First-principles data

DD-r2SCANH gives a Ti_Rh center in rhombohedral AcRhH6 in R-3m, #166 (on 1 of 4 sublattice sites) (remark: doubtful) a calculated largest energy gap near the Fermi level of 2.140 eV.
HSE06+D3(BJ) gives P substituting for Se (6-fold site) in Sb2Se2Te in R3m (1 in 14) a calculated largest energy gap near the Fermi level of 0.511 eV and a calculated HOMO-LUMO gap of 0.000 eV.
r2SCAN+D3(BJ) predicts that monoclinic Sn2S3Se in Cm, #8 has a calculated largest energy gap near the Fermi level of 1.412 eV and a calculated HOMO-LUMO gap of 1.412 eV.
DD-r2SCANH predicts that tetragonal Cs2PtH4 in P42/mnm, #136 has a calculated largest energy gap near the Fermi level of 5.802 eV and a calculated HOMO-LUMO gap of 5.802 eV.
HSE06 gives trigonal MnPbTeO6 in P312, #149 (remark: not the ground state) a calculated largest energy gap near the Fermi level of 2.385 eV, a calculated HOMO-LUMO gap of 2.385 eV and a highest spin magnetic moment among all atomic sites of 2.750 Bohr magnetons.
HSE06 gives a Sn_Co center in cubic Rb2AgCoCl6 in Fm-3m, #225 (on 1 of 4 sublattice sites) a calculated largest energy gap near the Fermi level of 1.702 eV, a calculated HOMO-LUMO gap of 0.000 eV, a total spin magnetic moment of the cell of 7 Bohr magnetons and a highest spin magnetic moment among all atomic sites of 2.670 Bohr magnetons.
GFN1-xTB (tight binding) gives a S_O center (site 2 of 4) in monoclinic Ti3SnO8 in P2, #3 (on 1 of 16 sublattice sites) a calculated largest energy gap near the Fermi level of 0.934 eV and a calculated HOMO-LUMO gap of 0.934 eV.
SCAN predicts that a Ca_Sr center in orthorhombic strontium stannate in Imma, #74 (on 1 of 6 sublattice sites) has a calculated largest energy gap near the Fermi level of 2.532 eV and a calculated HOMO-LUMO gap of 2.532 eV. Measurements on SrSnO3 (Pnma) find an optical gap of 3.88 eV (298 K, direct allowed transition, undoped, UV-visible absorption).
HSE12s gives Zn2Si3O8 in C2/m a calculated largest energy gap near the Fermi level of 5.340 eV and a calculated HOMO-LUMO gap of 5.340 eV.
B1WC gives an As_N center in chalcopyrite zinc tin nitride in I-42d, #122 (on 1 of 16 sublattice sites) (remark: doubtful) a calculated largest energy gap near the Fermi level of 0.383 eV and a calculated HOMO-LUMO gap of 0.383 eV.
r2SCAN gives a C_Ge center (6-fold site) in titanite-type CaGe2O5 in C2/c, #15 (on 1 of 8 sublattice sites) a calculated largest energy gap near the Fermi level of 2.983 eV and a calculated HOMO-LUMO gap of 2.983 eV.
LDA gives a neutral V_O center (next to 2 Al) in monoclinic LaAlGeO5 in C2/c, #15 (32-atom simulation cell) a calculated largest energy gap near the Fermi level of 2.187 eV and a calculated HOMO-LUMO gap of 1.323 eV.